1. one Sn atom on free-standing monolayer 1H-TaS2 with one S vacancy in the upper face, where it lands from below: rev-vdW-DF2 Sn Bader charge 0.96 e, m_Hirshfeld(Sn) 0.00 μ_B, net spin moment 0 μ_B, distance of closest approach between Sn and S atoms 2.60 Å, distance of closest approach between Sn and Ta atoms 3.18 Å
2. additional tin atom in the amorphous WN matrix, relaxed from the largest voids, mean over sites: r2SCAN (remark: a learned potential made the glass) Bader charge of Sn at rest 0.90 e, volume of the Bader basin of Sn at its resting site 17.2 Å^3, local magnetic moment of Sn in the relaxed position 0.0 μ_B, shortest interatomic distance from Sn after relaxation 2.29 Å